Simulation summary

[r2SCAN+rVV10] SbAsI6 (R3, no. 146): cell volume per atom = 39.2 Å3/atom
[QSGW] SnSe2 (tin diselenide) (Fd-3m, no. 227): computed energy band gap = 1.36 eV [experiment: SnSe2 (P-3m1): band gap = 1.0 eV (n-type)]
[HSE06 hybrid DFT] SrBe2N2 (I4/mcm, no. 140): computed minimum direct band gap = 3.19 eV, computed band gap with SOC = 3.07 eV, density = 3.77 g/cm^3, E_hull (compound itself excluded from the hull) = -121 meV atom⁻¹
[r2SCAN meta-GGA] BaSi (barium monosilicide) (Cmcm, no. 63): magnetic moment per atom = 0.00 μB per atom
[BEEF-vdW, on RPBE's structures] Ir3AuSn4 (P21/c, no. 14), (100) surface, slab: large: ΔE_ads of H* (DFT, BEEF-vdW) = 0.05 eV, ΔE_ads of S* (DFT, BEEF-vdW) = -0.44 eV, hydrogen adsorption energy minus sulfur adsorption energy with the BEEF-vdW functional = 0.49 eV
[HSE06 hybrid DFT] CuBe2GaS4 (I-4, no. 82): computed minimum direct band gap = 3.36 eV, density = 3.54 g/cm^3, E_hull (compound itself excluded from the hull) = 19 meV atom⁻¹
[r2SCAN meta-GGA] Re7CN2 (P-3m1, no. 164): density = 18.96 g/cm^3, E_hull (compound itself excluded from the hull) = 8 meV atom⁻¹, E_coh = 7.09 eV per atom, total DOS at the Fermi energy = 0.33 per eV per atom
[HSE06+D3] PbMgGa2O4(OH)4 (P-1, no. 2): cell volume per atom = 8.9 Å3/atom
[r2SCAN meta-GGA] Ac3AlSe6 (Cmc21, no. 36): magnetic moment per atom = 0.00 μB per atom
[r2SCAN+rVV10] 2H-MoS2 (P63/mmc): density = 4.86 g/cm^3, E_hull (compound itself excluded from the hull) = 5 meV atom⁻¹, E_coh = 5.02 eV per atom [experiment: density = 4.999 g/cm³ (molybdenite), cohesive energy = 5.13 eV per atom (heats of formation)]
[r2SCAN meta-GGA] RbCdAs (P4/nmm): cell volume per atom = 29.6 Å3/atom
[rev-vdW-DF2] WTeSe (P31c, no. 159) (remark: with spin-orbit coupling): E_hull (compound itself excluded from the hull) = 64 meV atom⁻¹
[r2SCAN+rVV10, against HSE06's band edges] Ag2Cd2Be2AlBS8 (P-4, no. 81), palladium-for-silver substitution (PdAg): donor CTL below the CB minimum = 2.23 eV, energy of the defect's acceptor level (E_VBM = 0) = 1.96 eV, depth of the defect's deepest level from the nearer band edge = 1.12 eV, acceptor-related emission peak energy = 1.24 eV, classical barrier for nonradiative carrier capture = 0.53 eV
[r2SCAN+U] CuFe2Mo3O12 (P-1, no. 2), (101) surface, on: cation: E_ad of H2O on a metal(loid) cation = -0.76 eV, E_ad of NH3 on a metal(loid) cation = -1.13 eV, H2O adsorption energy minus NH3 adsorption energy on a metal/metalloid cation = 0.37 eV
[DFT (PBEsol)] LaTi3TaN5 (Pmmn, no. 59), (106) surface: WF = 3.03 eV
[HSE06 hybrid DFT] NaLi3V4O12 (C2): computed minimum direct band gap = 4.72 eV
[r2SCANh] KMnS2 (Pnma): computed energy band gap = 1.80 eV
[r2SCAN+rVV10] GaZrSe3 (P-3m1): heat of formation = -1.21 eV per atom
[HSE06 hybrid DFT] Ca3Ga3Ge2NbO14 (P321): magnetic moment per atom = 0.00 μB per atom
[r2SCAN meta-GGA] Rb2SnSi3O9 (P63/m): heat of formation = -2.68 eV per atom
[r2SCAN+U+rVV10] CuZrTiO5 (P212121): modulus of elasticity in shear = 70 GPa, modulus of elasticity = 184 GPa
[r2SCAN meta-GGA] Mg2Si2As3P (C2), neutral Mg vacancy, Mg-rich: E_f = 3.81 eV
[r2SCAN meta-GGA] Rb2SnF4 (Pnma, no. 62): heat of formation = -2.76 eV per atom
[the study of doping limits (r2SCAN, against HSE06's band edges)] cubic CdO2 (Pa-3): p-type doping limit above the VBM = -0.80 eV, n-type Fermi-level limit below E_C = 1.25 eV